Simulation summary

crystal & symmetry & method & remark & result \\
\hline
Gd₃AlTa₁₂O₃₆(010) & Cm & r2SCAN meta-GGA & may be polar & surface energy γ 1.67 J m⁻² \\
SrCa₄O₅ & C2/m & r2SCAN+rVV10 & - & crystallographic density Dx 3.81 g/cm³; decomposition energy ΔEd (compound minus competing phases) 21 meV atom⁻¹; cohesive energy 5.71 eV/atom \\